La2H5 (I41/amd), (110) surface, 7.8 Å film | DFT-PBEsol | work function 1.83 eV
(001) ScMnGe surface (#129), 20.2 Å thick | DFT (LDA) | work function 3.31 eV